First-principles data

Compound & System & Theory & Remark & Height of the precursor's Ru relative to the undisturbed layer's topmost non-H atom [angstrom] & net Bader charge of the adsorbed molecule [e] \\
\hline
bare TiSi2(001) in the C54 phase & tricarbonyl(trimethylenemethane)ruthenium adsorbed on a full inhibitor layer of bis(dimethylamino)dimethylsilane (bound by SiMe2(NMe2)2 → SiC4H12N* + C2H6N*; 1.3 per nm²), less one molecule per cell,, 1.57 nm² cell & r2SCAN+rVV10 & the adsorbed molecule has taken so much charge that it has all but reacted; the slab has a lower form & -0.9 & -3.66 \\